Computed values

Y2MnFe3Al4C2 [Fmmm] by PET-OMat-S (machine-learned potential) -> cell volume per atom 13.9 Å³/atom
MgNiPtZn [F-43m], on the lattice of MgIrPtZn by r2SCAN -> average nearest-neighbor distance 2.647 Å, mean bond length between the Ni site and its 8 nearest neighbours 2.647 Å
yttrium rhodium fluoride YRhF₆ [R3̄] by rev-vdW-DF2 (remark: doubtful: it relaxed to a cell whose proportions differ from the given one's by over 8%) -> cell volume per atom 14.0 Å³/atom
CaSiAs<sub>2</sub> [I-42d, #122] by LDA (remark: without LO-TO splitting) -> highest Γ-point phonon frequency 420 cm^-1
Sc<sub>2</sub>AsTe [P6<sub>3</sub>/mmc, #194], biaxially strained by -3% in the (0001) plane by HSE06 (remark: without LO-TO splitting) -> highest Γ-point phonon frequency 282 cm^-1
Pb<sub>3</sub>Sn<sub>2</sub>SeTe<sub>4</sub> [R3m, #160] by TASK -> electron band mass 0.23 m0
Cu<sub>3</sub>AsS<sub>4</sub> [P-43m, #215], biaxially strained by +3% in the (111) plane by PET-MAD-S 1.6 (machine-learned potential) -> E<sub>strained</sub> − E<sub>unstrained</sub> 14.93 meV atom⁻¹, half-trace of the in-plane stress tensor (compression negative) 4.136 GPa
Ag<sub>2</sub>Ni<sub>3</sub>Y [P6/mmm, #191] by HISS -> calculated band gap 0.00 eV
ordered Mg<sub>0.5</sub>Hg<sub>0.25</sub>Zn<sub>0.25</sub>S [P3m1, #156], P = 4 GPa by MACE-MPA-0 (machine-learned potential) -> cell volume per atom 22.0 Å³/atom
Zr3TiP2Te4 [Pm], on the lattice of Zr3TiP2Se4 by vdW-DF2 -> DOS near E<sub>F</sub> (about ±0.2 eV) 0.460 states/eV per atom
YRh4P3 [P4/mmm] by LDA -> DOS near E<sub>F</sub> (about ±0.2 eV) 0.426 states/eV per atom
TeP<sub>2</sub>O<sub>6</sub>F<sub>2</sub> [P-3, #147], biaxially strained by -0.5% in the (0001) plane by r2SCAN+D3(BJ) -> E<sub>strained</sub> − E<sub>unstrained</sub> 0.111 meV atom⁻¹, half-trace of the in-plane stress tensor (compression negative) -0.251 GPa